Computed values

tetragonal ordered Mg$_{0.5}$Cd$_{0.5}$Te$_{0.5}$S$_{0.5}$ (I4/mmm) by r²SCAN => net spin moment 0.00 μB/atom